Co3NiAs3S5 [R3], Cr substituting for Co, 1 in 6 by SevenNet-0 (machine-learned potential) -> substitution energy 0.13 eV
BaZn2Sb2 [I4/mmm], Si substituting for Sb, 1 in 10 by HSE06 (remark: doubtful: it includes the strain energy of another functional's geometry) -> substitution energy 1.39 eV
YBaBSe4 [P2_1/m], La_Ba, 1 in every 8 substituted by PBEsol -> substitution energy 1.06 eV
Te4O9 [R-3], Au at the Te position (6-fold site), site fraction 1/8 by MACE-MPA-0+D3(BJ) (machine-learned potential) -> substitution energy 5.95 eV
AlIn4AsSb4 [Imm2], Ge_Sb (site 2 of 4), 1 in every 12 substituted by PBEsol -> substitution energy 0.71 eV
IrSc6Te2 [P31m], Pb_Ir, 1 in every 6 substituted by r²SCAN -> substitution energy 1.44 eV
monoclinic Ga2S3 [Cc], Rh_Ga (site 2 of 2), 1 in every 12 substituted by r²SCAN -> substitution energy 2.80 eV
ZrSeTe [Cm], Cl substituting for Te (site 1 of 4), 1 in 12 by PET-OMat-S (machine-learned potential) (remark: doubtful: it includes the strain energy of another functional's geometry) -> substitution energy -1.55 eV
SnFeAg2Se4 [Pmn2_1], Pb_Sn, 1 in every 4 substituted by HSE06 -> substitution energy 0.83 eV
AlZn2AgO4 [I-42m], Pb_Al, 1 in every 4 substituted by HSE06 (remark: doubtful: it includes the strain energy of another functional's geometry) -> substitution energy 7.00 eV
ZrSn4S10, P substituting for S (site 2 of 5) in a sheet, 1 in 20 by optB88-vdW (remark: doubtful: it includes the strain energy of another functional's geometry) -> substitution energy 2.33 eV
L12 Pd3Sn [Pm-3m], Rh substituting for Sn, 1 in 8 by PBEsol -> substitution energy 3.02 eV
IrTaHf2 [P4/mmm], Ni_Ir, 1 in every 8 substituted by MS-B86bl (remark: doubtful: it includes the strain energy of another functional's geometry) -> substitution energy 0.94 eV
Mo3Nb2HfN6 [P312], W_Nb (site 2 of 2), 1 in every 6 substituted by LAK (remark: doubtful: it includes the strain energy of another functional's geometry) -> substitution energy 2.00 eV
Ti2Ag [I4/mmm], Au substituting for Ti, 1 in 18 by MACE-MPA-0 (machine-learned potential) -> substitution energy -0.06 eV
MoTaN [P4/nmm], Zr_Ta, 1 in every 8 substituted by PBEsol -> substitution energy -1.23 eV